Simulation summary

Calculations on 2H-SiC in P6₃mc, No. 186 (wurtzite-type initial configuration) with rev-vdW-DF2 yield a ΔE relative to P3m1 of -788.4 meV atom⁻¹.